Calculated properties

At the rev-vdW-DF2 level, the reaction HfHNCl* → HfHCl* + N* on Hf/N-terminated HfN(100) (remark: this method missed its lab check) shows an activation barrier from the adsorbed reactant of 3.10 eV.
At the RPBE//rev-vdW-DF2 level, the dissociation of adsorbed MoOCl₄ into adsorbed MoCl₄ and O on CO-precovered Mo(110) (10.7 CO per nm²) (1.12 nm² cell) (remark: a pose with a barely broken bond is lower; an adsorbed state may be short-lived; it may split as it lands; the layer rearranges into a higher form than its reference, and a lower one may exist; only an estimate, as no saddle converged; the reactant is unbound in this method, so this means little) shows an activation barrier from the adsorbed reactant of 2.50 eV.
According to RPBE//rev-vdW-DF2, the reaction SiH3CH3* → CH3* + SiH3* on Si-terminated PtSi(011) (axes b < a < c) precovered with 4.4 PF3 per nm² (1.58 nm² cell) (remark: the layer rearranges into a lower form than its reference; counts from the reactant's rearranged layer; the search may have missed a lower arrangement of the layer; the reactant is unbound in this method, so this means little) has an activation barrier from the adsorbed reactant of 1.84 eV.
At the rev-vdW-DF2 level, the H-elimination step cyclo[CH₂CH₂CH₂CH₂CH₂]* → cyclo[CH₂CH₂CH₂CH₂CH]* + H* on an Rh(100) slab (remark: this method missed its lab check) shows an activation barrier from the adsorbed reactant of 0.46 eV and an energy of the transition state relative to the gas-phase reactant of -0.20 eV.
According to r2SCAN+rVV10//rev-vdW-DF2, the dissociation of adsorbed Al(CH₃)₂Cl into adsorbed Al(CH₃)₂ and Cl on the O-covered, Al-terminated RuAl(100) surface (16.7 O nm⁻²) (1.07 nm² cell) (remark: the same calculation in rev-vdW-DF2 missed its lab check on clean surfaces' barriers; the surface itself rearranges; the layer rearranges into a lower form than its reference; it may split as it lands; the layer has a lower arrangement that the search missed; counts from the reactant's rearranged layer) has an activation barrier from the adsorbed reactant of 0.27 eV.
At the optB88-vdW//rev-vdW-DF2 level, the reaction Al(CH3CH(CH2)CH3)2(Me-amd)* → Al(CH3CH(CH2)CH3)2* + Me-amd* on Al-terminated NiAl(100) (Me-amd: N,N'-dimethylacetamidinate) (remark: the same calculation in rev-vdW-DF2 missed its lab check) shows an activation barrier from the adsorbed reactant of 0.52 eV and an energy of the transition state relative to the gas-phase reactant of -2.71 eV.
At the r2SCAN+rVV10//rev-vdW-DF2 level, the reaction Ir(cod)(Cp)* → Ir(cyclo[CCHCHCHCH])(cod)* + H* on Ir(211) precovered with 1.6 (Cp) per nm² (1.82 nm² cell, cod: 1,5-cyclooctadiene) (remark: the same calculation in rev-vdW-DF2 missed its lab check on clean surfaces' barriers; an adsorbate's ring lies on the surface, and has nearly left its metal; the barrier may be far too high, as the path may not begin at the reactant's lowest pose) shows an activation barrier from the adsorbed reactant of 0.69 eV.
According to RPBE//rev-vdW-DF2, the reaction SiH3N(CH3)2* → SiH2N(CH3)2* + H* on Si-terminated CoSi2(111) precovered with 0.7 iPr-dad per nm² (1.49 nm² cell, iPr-dad: 1,4-diisopropyl-1,4-diazabutadiene) (remark: it may split as it lands; the saddle is mainly another motion than the bond's breaking; the reactant is unbound in this method, so this means little) has an activation barrier from the adsorbed reactant of 0.48 eV.
At the optB88-vdW//rev-vdW-DF2 level, the reaction Al(C2H5)F2* → Al(C2H5)F* + F* on Al-terminated D023-ZrAl3(110) (remark: the same calculation in rev-vdW-DF2 missed its lab check) shows an activation barrier from the adsorbed reactant of 0.47 eV and an energy of the transition state relative to the gas-phase reactant of -1.63 eV.
At the rev-vdW-DF2 level, the dissociation of adsorbed NiCl₂ into adsorbed NiCl and Cl on the Ni-covered, Si-terminated NiSi₂(111) surface (15.6 Ni nm⁻²) (1.15 nm² cell) (remark: this method missed its lab check on clean surfaces' barriers) shows an activation barrier from the adsorbed reactant of 0.42 eV, a reverse activation barrier from the separately adsorbed products of 0.09 eV and an energy of the transition state relative to the gas-phase reactant of -3.20 eV.
At the optB88-vdW//rev-vdW-DF2 level, the reaction HI* → H* + I* on Ru(0001) precovered with 1.9 chd per nm² (1.59 nm² cell, chd: 1,3-cyclohexadiene) (remark: the same calculation in rev-vdW-DF2 missed its lab check on clean surfaces' barriers; the saddle is mainly another motion than the bond's breaking; the top lies below the separated reactants or products) shows an activation barrier from the adsorbed reactant of -0.10 eV and a reverse activation barrier from the separately adsorbed products of 2.24 eV.
At the optB88-vdW//rev-vdW-DF2 level, the reaction Al(C2H5)3Cl* → Al(C2H5)3* + Cl* on Al/Cu-terminated θ-CuAl2(101) (remark: the same calculation in rev-vdW-DF2 missed its lab check; only an estimate, as no saddle converged) shows an activation barrier from the adsorbed reactant of 0.26 eV.
According to r2SCAN+rVV10//rev-vdW-DF2, the reaction SiHCl3* → SiCl3* + H* on Si-terminated C54-TiSi2(111) precovered with 13.2 F per nm² (1.36 nm² cell) (remark: the same calculation in rev-vdW-DF2 missed its lab check on clean surfaces' barriers; the surface itself rearranges; the layer rearranges into a lower form than its reference; the barrier may be too high, as the path starts above the reactants' lowest state; counts from the reactant's rearranged layer; the top may be too high, as its layer is in a higher form than the reactant's; the search may have missed a lower arrangement of the layer; may include a further rebuilding of the surface; the layer is metastable) has an activation barrier from the adsorbed reactant of 2.37 eV.
According to RPBE//rev-vdW-DF2, the decomposition of surface-bound SiF₂ to surface-bound SiF and fluorine adatom on Pt(111) has an activation barrier from the adsorbed reactant of 1.73 eV and an energy of the transition state relative to the gas-phase reactant of -1.03 eV.
According to rev-vdW-DF2, the decomposition of Ru(CO)₄* to Ru(CO)₃* + CO* on Si-covered Ru/Si-terminated RuSi(110) (CsCl structure type) at 14.4 Si/nm² (0.97 nm² cell) (remark: this method missed its lab check on clean surfaces' barriers; an adsorbed state may be short-lived) has an activation barrier from the adsorbed reactant of 0.34 eV.
According to optB88-vdW//rev-vdW-DF2, cyclo[C(CH₃)CH(SiI₂)CHCHCH](ads) → MeCp(ads) + SiI₂(ads) on ScSi(010), Sc/Si-terminated, axes c < a < b (remark: the same calculation in rev-vdW-DF2 missed its lab check; a reactant or product has no intact minimum) has an activation barrier from the adsorbed reactant of 0.37 eV.
At the optB88-vdW//rev-vdW-DF2 level, the reaction Al(CH3)(Cp)* → Al(CH3)* + (Cp)* on Al/Cu-terminated η2-CuAl(001) (axes b < c < a) (remark: the same calculation in rev-vdW-DF2 missed its lab check; the saddle has no imaginary mode on a rigid slab) shows an activation barrier from the adsorbed reactant of 0.08 eV.
According to r2SCAN+rVV10//rev-vdW-DF2, the elementary step SiH₃Cl(ads) → SiH₂Cl(ads) + H(ads) on CO-precovered (5.7 nm⁻²) δ-Ni₂Si(100) with Ni termination, indexed in the b < a < c setting (1.05 nm² cell) (remark: the same calculation in rev-vdW-DF2 missed its lab check on clean surfaces' barriers; the layer rearranges into a higher form than its reference, and a lower one may exist; it may split as it lands) has an activation barrier from the adsorbed reactant of 0.03 eV.
According to RPBE//rev-vdW-DF2, MoI₄(ads) → MoI₃(ads) + I(ads) on MoSi₂(112) (tetragonal, Si termination, Mo precoverage 19.4 nm⁻²) (1.24 nm² cell) (remark: the surface itself rearranges; the layer rearranges into a lower form than its reference; an adsorbed state may be short-lived; it may split as it lands; the barrier may be too high, as the path starts above the reactants' lowest state; only an estimate, as no saddle converged; further bonds break past the saddle) has an activation barrier from the adsorbed reactant of 0.62 eV.
At the rev-vdW-DF2 level, the reaction SiCl3I* → SiCl3* + I* on Si/Ti-terminated Ti5Si3(0001) (remark: this method missed its lab check; the program warned about an electronic state; it probably has a faster way to split) shows an activation barrier from the adsorbed reactant of 0.27 eV and an energy of the transition state relative to the gas-phase reactant of -2.34 eV.
At the rev-vdW-DF2 level, surface decomposition of MoOBr* to MoBr* + O* on the Si termination of Mo₅Si₃(110) (remark: this method missed its lab check; the saddle has no imaginary mode on a rigid slab) shows an activation barrier from the adsorbed reactant of 0.38 eV.